Computed values

At the r²SCAN level, Mn2Ni2IrGa5 in P4/mmm shows a crystal density of 9.66 g/cm3, a cohesive energy (E$_{coh}$) of 4.01 eV/atom and a Fermi-level density of states of 0.41 per eV per atom.
According to r²SCAN, Li$_4$YCl$_5$ in #194 has a theoretical bandgap of 0.51 eV.